## FeMnNi6 (P4/mmm, No. 123)
vdW-DF results
electronic density of states near the Fermi level (within about 0.2 eV): 0.715 states/eV per atom
spin polarisation in the vicinity of the Fermi level: -38.76 %
maximum atom-resolved spin moment: 3.148 μB

## Hf2NbO8Ti (P2, No. 3)
DFT-PBEsol results
remark: doubtful
electronic density of states near the Fermi level (within about 0.4 eV): 0.331 states/eV per atom
spin polarisation in the vicinity of the Fermi level: 51.09 %

## CaZrO3 (calcium zirconate) (P3m1, No. 156), (0001) plane strained biaxially by +2%
rigid-ion Morse (force field) results
lowest optical phonon frequency at Γ (imaginary shown as negative): 175.0 cm-1

## CHf2N2Zr (P-3m1, No. 164), +1% strain applied along the [0001] axis
DFT-PBEsol results
a-axis length: 3.211 angstrom
unit-cell edge length c: 7.963 angstrom
ρ_calc: 11.40 g/cm^3
nearest-neighbor distance averaged over all atoms: 2.277 angstrom
minimum first-shell distance around N: 2.279 angstrom
distance from nitrogen to the furthest atom in its first coordination sphere: 2.289 angstrom